Calculated properties

| compound | space group | case | method | remark | result | measured |
|---|---|---|---|---|---|---|
| Cs2PbF6 | P-3m1, #164 | neutral Vac_Cs defect, 27-atom supercell | optPBE-vdW | - | net spin magnetic moment per cell 1 μ_B; maximum site-projected spin moment 0.085 μ_B | - |
| Al2SiO5 | Cmcm, #63 | - | DFT (r2SCAN) | - | electron effective mass m* 0.41 m_0 | - |
| InGa4AlAs2N4 | P1 | - | PET-MAD-S 1.6 (machine-learned potential) | - | formation enthalpy -0.48 eV/atom | - |
| YSc2PtGa3Ge2 | Amm2, #38 | - | TM | - | mean density of states in a window of roughly ±0.4 eV centred on EF 0.441 states/eV per atom | - |
| TiTaGe | P31m, #157 | neutral Vac_Ge defect (9-fold site), 27-atom supercell | hybrid DFT (HSE06) | - | mean density of states in a window of roughly ±0.4 eV centred on EF 0.415 states/eV per atom | - |
| HfZr2Se3Te3 | P3m1, #156 | Bi_Te defect (site 3 of 3), 1 out of 12 | r²SCAN+D3(BJ) | - | energy of substitution 1.69 eV | - |
| SrNiGe3 | I4mm, #107 | (100)-oriented surface, t_film = 4.3 Å | hybrid DFT (HSE06) | doubtful: it includes the strain energy of another functional's geometry | specific surface energy 0.84 J/m² | - |
| Ca4Pd2N | I4/mmm, #139 | (100)-oriented surface, t_film = 9.3 Å | DFT (r2SCAN) | - | vacuum work function 2.72 eV | - |
| Mn4Al3 | - | (001) film, about 10 Å thick ({100} on the underlying cubic axes) | DFT (LDA) | - | calculated energy band gap 0.00 eV | - |
| Rh2B | Pnma, #62 | (010)-oriented surface, t_film = 3.8 Å | WC | - | mean density of states in a window of roughly ±0.2 eV centred on EF 1.436 states/eV per atom | - |
| ordered W0.5Mo0.5Rh | Pmm2, #25 | neutral W_Rh defect (site 2 of 2), supercell size: 32 atoms, reference: pure elements | r²SCAN+rVV10+SOC | - | E_f 1.73 eV | - |
| RbSbS2 | P-1 | (010) surface, 9.2 Å film | hybrid DFT (HSE06) | - | specific surface energy 0.22 J/m² | - |
| Mg4Pd9AuP4 | Cm | close pair | DFT-PBEsol | - | mean density of states in a window of roughly ±0.4 eV centred on EF 0.266 states/eV per atom | - |
| Ca2HgI4 | R-3m | sheet, 2 layers | r²SCAN+rVV10 | - | harmonic average of the effective mass of holes over crystal directions 3.337 m_0 | - |
| Ti5AlSb2 | I4/mcm, #140 | - | PET-OMAD-S (machine-learned potential) | - | formation enthalpy -0.55 eV/atom | - |
| Fe6Sn | C2/m, #12 | - | DFT (r2SCAN) | - | mean density of states in a window of roughly ±0.4 eV centred on EF 0.560 states/eV per atom; spin polarisation of the electronic states near the Fermi level -39.67 %; maximum site-projected spin moment 2.781 μ_B | - |
| NiAs-type niobium monosulfide | P63/mmc, #194 | (11-20)-oriented surface, t_film = 4.9 Å | DFT-PBEsol | doubtful | mean density of states in a window of roughly ±0.2 eV centred on EF 0.842 states/eV per atom | - |
| YNi4Sn6 | I-42m | (001) surface, 9.3 Å film | HSE12s | - | calculated energy band gap 0.00 eV | - |
| Pb7Se4Te3 | Cm, #8 | S_Se defect (site 4 of 4), 1 out of 12 | hybrid DFT (HSE06) | - | calculated largest gap near EF 0.780 eV; calculated HOMO-LUMO gap 0.780 eV | - |
| 1T-titanium disulfide | - | - | DFT (LDA) | doubtful: it includes the strain energy of another functional's geometry | formation enthalpy -1.46 eV/atom | formation enthalpy = -407.1 kJ/mol (hexagonal, 298 K) |
| GeSi5 | P21/m, #11 | - | HISS | - | calculated smallest direct gap 1.529 eV | - |
| SrFe2ZrO6 | Pmn21 | (110) surface, 8.8 Å film | hybrid DFT (HSE06) | not the ground state; doubtful: the cells may be in different spin or electronic states, so their differences needn't come from the stated change | magnetic moment per atom 0.90 μ_B/atom | - |
| Sc5Bi4Te | I4/m, #87 | neutral Vac_Bi defect, 30-atom supercell | optB88-vdW | - | mean density of states in a window of roughly ±0.4 eV centred on EF 0.498 states/eV per atom | - |
| CaSn2S5 | Pmmn, #59 | 2D slab, layer number N = 1 | optB88-vdW | doubtful: it includes the strain energy of another functional's geometry | formation enthalpy -0.81 eV/atom | - |